Simulation summary

HSE06 gives substitutional aluminum on the zinc site in MgAgZn₂ (space group I4/mmm, No. 139) (1 in every 16 substituted) an electronic density of states near the Fermi level (within about 0.4 eV) of 0.248 states/eV per atom.
r2SCAN predicts that a neutral vacancy on the antimony sublattice in Sc₃Zr₃MnSb₂ (space group P6̄2m, No. 189) (27-atom simulation cell) has an electronic density of states near the Fermi level (within about 0.4 eV) of 0.845 states/eV per atom, a spin polarisation near the Fermi level of 26.60 %, a net spin magnetization integrated over the cell of 5.89 Bohr magnetons and a largest on-site spin moment of 3.064 Bohr magnetons.